| Compound | Space group | Theory | Permittivity at 633 nm (ε1) | Permittivity at 633 nm (ε2) |
|---|---|---|---|---|
| Ca$_{4}$Rh$_{2}$Zn$_{3}$ | C2/m, #12 | r²SCAN | -5.1 | 11 |
| BaNiAl$_{4}$ | Cmcm, #63 | r²SCAN | -4.8 | 23 |
| Hf$_{4}$AlSn | I422, #97 | r²SCAN | 5.3 | 15 |
| ordered SrPt$_{2}$Sn$_{0.5}$Si$_{1.5}$ | P$\bar{4}$m2, #115 | r²SCAN | -9.6 | 15 |
| NiSbTe | Pmn21 | r²SCAN | 5.5 | 24 |
| ScFe2Ga2C | P4/mmm | r²SCAN | 1.6 | 13 |
| Mg8Pt2Ga | C2/m | r²SCAN | -20 | 22 |
| K4Pa3SnO12 | Im-3m | r²SCAN | 2.9 | 0.44 |
| BaPt$_{4}$Ga$_{4}$ | P4$_{2}$/nmc, #137 | r²SCAN | -8.4 | 19 |
| Pd$_{2}$AgAs | Cmcm, #63 | r²SCAN | -3.9 | 17 |
| Nb$_{4}$AuC$_{3}$ | P6$_{3}$/mmc, #194 | r²SCAN | -3.3 | 26 |
| Ca6AgZn5 | Cmmm | r²SCAN | -3.1 | 5.3 |
| HfTa$_{6}$Sn$_{6}$ | P6/mmm, #191 | r²SCAN | 2.1 | 21 |
| CaYB12 | Fm-3m | r²SCAN | 4.4 | 1.0 |
| Sc$_{5}$Pd$_{4}$Ga | P4/mmm, #123 | r²SCAN | -5.0 | 9.0 |
| CaLa$_{2}$Au$_{6}$ | P6/mmm, #191 | r²SCAN | -6.4 | 9.1 |
| Ca$_{4}$MgIn$_{5}$ | P4/mmm, #123 | r²SCAN | -12 | 11 |
| ScMg$_{3}$Zn$_{8}$ | R3m, #160 | r²SCAN | -15 | 30 |
| NbMn$_{4}$Ga | F$\bar{4}$3m, #216 | r²SCAN | -5.0 | 34 |
| ordered NiSn$_{0.5}$Ge$_{0.5}$ | P$\bar{6}$m2, #187 | r²SCAN | -0.45 | 17 |
| V$_{2}$CSe$_{2}$ | R$\bar{3}$m, #166 | r2SCAN+rVV10 | 12 | 16 |
| CoPt$_{4}$Be | P4/mmm, #123 | r²SCAN | -14 | 23 |
| Ta$_{2}$Mo$_{2}$C$_{3}$ | C2/m, #12 | r²SCAN | 3.3 | 25 |
| SrCa2Au2 | Cmc21 | r²SCAN | -11 | 9.7 |
| YMgAg$_{2}$ | Fm$\bar{3}$m, #225 | r²SCAN | -8.1 | 5.3 |
| YFe | P6$_{3}$/mmc, #194 | r2SCAN+rVV10 | 2.4 | 17 |
| Ca$_{3}$Mg$_{4}$ | I4/mmm, #139 | r²SCAN | -16 | 12 |
| Sr2MgPd4Sn3 | P-4m2 | r²SCAN | -8.9 | 8.8 |
| BaNiRhAs$_{2}$ | I$\bar{4}$m2, #119 | r²SCAN | 0.74 | 8.5 |
| Ca$_{4}$InSnP$_{2}$ | Amm2, #38 | r2SCAN+rVV10 | 6.9 | 10 |
| Sc$_{4}$Ru$_{2}$CuZn | R$\bar{3}$m, #166 | r²SCAN | 1.9 | 13 |
| BaLaMg$_{2}$Sn$_{2}$ | P$\bar{3}$m1, #164 | r²SCAN | 6.0 | 15 |